With r2SCAN+rVV10, we obtain for NiAuBi$_{3}$ (P2$_{1}$/m) a 3d-projected local density of states at the Fermi level per eV per nickel atom of 0.43, a 5d-projected local density of states at the Fermi level per eV per gold atom of 0.092, a 6s-projected local density of states at the Fermi level per eV per bismuth atom of 0.028 and a 6p-projected local density of states at the Fermi level per eV per bismuth atom of 0.43. Calculations on AgAu2Zn (Immm) with r2SCAN yield a 4d-projected local density of states at the Fermi level per eV per silver atom of 0.037, a 5d-projected local density of states at the Fermi level per eV per gold atom of 0.091 and a 3d-projected local density of states at the Fermi level per eV per zinc atom of 0.005. With r2SCAN, we obtain for CuRuF$_{5}$ (Imm2) a 3d-projected local density of states at the Fermi level per eV per copper atom of 0.98, a 4d-projected local density of states at the Fermi level per eV per ruthenium atom of 1.13 and a 2p-projected local density of states at the Fermi level per eV per fluorine atom of 0.090. With r2SCAN, we obtain for Ti3Ni4P4 (Immm) a 3d-projected local density of states at the Fermi level per eV per titanium atom of 1.15, a 3d-projected local density of states at the Fermi level per eV per nickel atom of 0.48 and a 3p-projected local density of states at the Fermi level per eV per phosphorus atom of 0.14. With r2SCAN, we obtain for CoSe$_{5}$ (P2/m) a 3d-projected local density of states at the Fermi level per eV per cobalt atom of 0.64 and a 4p-projected local density of states at the Fermi level per eV per selenium atom of 0.45. With r2SCAN, we obtain for TiCoNiSi (F$\bar{4}$3m) a 3d-projected local density of states at the Fermi level per eV per titanium atom of 0.49, a 3d-projected local density of states at the Fermi level per eV per cobalt atom of 0.38, a 3d-projected local density of states at the Fermi level per eV per nickel atom of 0.50 and a 3p-projected local density of states at the Fermi level per eV per silicon atom of 0.11. Calculations on PrPtSb (P6$_{3}$mc) with r2SCAN yield a 5d-projected local density of states at the Fermi level per eV per praseodymium atom of 0.46, a 5d-projected local density of states at the Fermi level per eV per platinum atom of 0.087, a 5s-projected local density of states at the Fermi level per eV per antimony atom of 0.010 and a 5p-projected local density of states at the Fermi level per eV per antimony atom of 0.10. With r2SCAN, we obtain for VCo9Al2 (P4/mmm) a 3d-projected local density of states at the Fermi level per eV per vanadium atom of 0.66, a 3d-projected local density of states at the Fermi level per eV per cobalt atom of 0.72 and a 3p-projected local density of states at the Fermi level per eV per aluminum atom of 0.35. With r2SCAN, we obtain for LaY$_{2}$P$_{3}$ (P$\bar{3}$m1) a 5d-projected local density of states at the Fermi level per eV per lanthanum atom of 0.060, a 4f-projected local density of states at the Fermi level per eV per lanthanum atom of 0.017, a 4d-projected local density of states at the Fermi level per eV per yttrium atom of 0.048 and a 3p-projected local density of states at the Fermi level per eV per phosphorus atom of 0.062. With r2SCAN, we obtain for AuGaSn (P$\bar{1}$) a 5d-projected local density of states at the Fermi level per eV per gold atom of 0.084, a 4s-projected local density of states at the Fermi level per eV per gallium atom of 0.071, a 4p-projected local density of states at the Fermi level per eV per gallium atom of 0.27, a 5s-projected local density of states at the Fermi level per eV per tin atom of 0.085 and a 5p-projected local density of states at the Fermi level per eV per tin atom of 0.33. With r2SCAN+rVV10, we obtain for NiPdNbTe3 (P21/m) a 3d-projected local density of states at the Fermi level per eV per nickel atom of 0.47, a 4d-projected local density of states at the Fermi level per eV per palladium atom of 0.43, a 4d-projected local density of states at the Fermi level per eV per niobium atom of 0.51, a 5s-projected local density of states at the Fermi level per eV per tellurium atom of 0.009 and a 5p-projected local density of states at the Fermi level per eV per tellurium atom of 0.40. Calculations on CoB (Cmcm) with r2SCAN yield a 3d-projected local density of states at the Fermi level per eV per cobalt atom of 0.50 and a 2p-projected local density of states at the Fermi level per eV per boron atom of 0.069. Calculations on Ni$_{3}$Pt$_{4}$B$_{2}$ (C2/m) with r2SCAN yield a 3d-projected local density of states at the Fermi level per eV per nickel atom of 0.59, a 5d-projected local density of states at the Fermi level per eV per platinum atom of 0.50 and a 2p-projected local density of states at the Fermi level per eV per boron atom of 0.14. With r2SCAN, we obtain for Y$_{3}$Co (Pnma) a 4d-projected local density of states at the Fermi level per eV per yttrium atom of 0.94 and a 3d-projected local density of states at the Fermi level per eV per cobalt atom of 0.54. Calculations on Sr$_{6}$Pd$_{2}$O (P2$_{1}$/c) with r2SCAN yield a 4d-projected local density of states at the Fermi level per eV per strontium atom of 0.33, a 4d-projected local density of states at the Fermi level per eV per palladium atom of 0.050 and a 2p-projected local density of states at the Fermi level per eV per oxygen atom of 0.045. Calculations on Sr$_{2}$Au$_{3}$ZnAl$_{4}$ (P$\bar{4}$m2) with r2SCAN yield a 4d-projected local density of states at the Fermi level per eV per strontium atom of 0.54, a 5d-projected local density of states at the Fermi level per eV per gold atom of 0.086, a 3d-projected local density of states at the Fermi level per eV per zinc atom of 0.013 and a 3p-projected local density of states at the Fermi level per eV per aluminum atom of 0.52.